Calculated properties

δ-Pd2Al3
functional: PET-OMAD-S (machine-learned potential)
V/N: 15.8 A^3/atom

Ni6CSi2 in P-62m, No. 189
functional: PW91
V/N: 10.3 A^3/atom